{"formula": "W2Mo2Si5Ge3", "sg": "No. 107", "xc": "PET-OMat-S (machine-learned potential)", "polycrystalline transverse sound velocity [km s⁻¹]": 4.016, "Debye temperature from elastic wave velocities [K]": 544.1}
{"formula": "ordered PdTe1.75Se0.25", "sg": "No. 156", "xc": "PET-OMAD-S (machine-learned potential)", "polycrystalline transverse sound velocity [km s⁻¹]": 1.795, "Debye temperature from elastic wave velocities [K]": 210.2}
{"formula": "ZrTaAlC", "sg": "No. 164", "xc": "PBEsol", "polycrystalline transverse sound velocity [km s⁻¹]": 3.667, "Debye temperature from elastic wave velocities [K]": 484.6}
{"formula": "Co10TiAl", "sg": "Imm2", "xc": "PET-OMat-S (machine-learned potential)", "polycrystalline transverse sound velocity [km s⁻¹]": 2.972, "Debye temperature from elastic wave velocities [K]": 441.5}